First-principles data

Within rev-vdW-DF2, a 3-layer stack of InSe in AbbA CaaC AbbA stacking (stacking listed bottom to top, anions in uppercase, symmetric dual-gate doping, electronic temperature 300 K, fixed atomic positions) (remark: not checked against measurements) is found to have a share of the doped holes in layer 1 from the bottom at p2D = 3×10¹³ cm⁻² of 0.29, a share of the doped holes in layer 2 from the bottom at p2D = 3×10¹³ cm⁻² of 0.43, a share of the doped holes in layer 3 from the bottom at p2D = 3×10¹³ cm⁻² of 0.29, a share of the doped holes in layer 1 from the bottom at p2D = 1×10¹³ cm⁻² of 0.27, a share of the doped holes in layer 2 from the bottom at p2D = 1×10¹³ cm⁻² of 0.46 and a share of the doped holes in layer 3 from the bottom at p2D = 1×10¹³ cm⁻² of 0.27.
MoSe₂ (3 ML, layer sequence AbA BcB AbA) (stacking listed bottom to top, anions in uppercase, symmetric dual-gate doping, electronic temperature 300 K, fixed atomic positions) was studied in rev-vdW-DF2 (remark: not checked against measurements), where its share of the doped holes in layer 1 from the bottom at p2D = 3×10¹³ cm⁻² equals 0.22, its share of the doped holes in layer 2 from the bottom at p2D = 3×10¹³ cm⁻² equals 0.56, its share of the doped holes in layer 3 from the bottom at p2D = 3×10¹³ cm⁻² equals 0.22, its share of the doped holes in layer 1 from the bottom at p2D = 1×10¹³ cm⁻² equals 0.20, its share of the doped holes in layer 2 from the bottom at p2D = 1×10¹³ cm⁻² equals 0.60 and its share of the doped holes in layer 3 from the bottom at p2D = 1×10¹³ cm⁻² equals 0.20.